Calculated properties

B3LYP-D4/C-PCM with 12 explicit outer waters predicts that the aqueous species Ru(C6H5N3)(OH)(H2O)4²⁺ (octahedral, doublet, ligand bound by 1 ring N, protonated at ring N; ligand, in any protonation state: benzotriazole) has a mean bond length from Ru to the ligand's ring N of 2.028 Å, a mean bond length from Ru to hydroxide of 1.950 Å, a mean bond length from Ru to water of 2.095 Å, a number of hydrogen bonds donated to the outer waters of 9 and a number of hydrogen bonds accepted from the outer waters of 3.
B3LYP-D4/C-PCM with 12 explicit outer waters gives the [Ru(CH3N5)2(OH)2(H2O)2]⁺ cation in water (octahedral, doublet, ligand bound by 2 ring N, protonated at ring N ×2; ligand, in any protonation state: 5-aminotetrazolate) a mean bond length from Ru to the ligand's ring N of 2.069 Å, a mean bond length from Ru to hydroxide of 1.970 Å, a mean bond length from Ru to water of 2.127 Å, a number of hydrogen bonds donated to the outer waters of 6 and a number of hydrogen bonds accepted from the outer waters of 6.
B3LYP-D4/C-PCM with 12 explicit outer waters predicts that the aqueous species Ru(C6H8N3O2)(H2O)3²⁺ (octahedral, doublet, ligand bound by 1 amine N, 1 carboxyl O and 1 ring N, protonated at ring N; ligand, in any protonation state: L-histidinate) has a mean bond length from Ru to the ligand's ring N of 2.016 Å, a mean bond length from Ru to the ligand's carboxyl O of 2.025 Å, a mean bond length from Ru to the ligand's amine N of 2.068 Å, a mean bond length from Ru to water of 2.092 Å, a number of hydrogen bonds donated to the outer waters of 8 and a number of hydrogen bonds accepted from the outer waters of 3.